Computed values

compound & space group & method & density [g/cm³] & mean distance to the nearest neighbour [Å] & lattice constant a [Å] & lattice constant c [Å] & mean distance from the Sr site to its 3 nearest neighbours [Å] \\
\hline
Sc2SrSnO6 & R3 & DFT (PBE) & 4.895 & 2.112 & 5.580 & 14.80 & 2.424 \\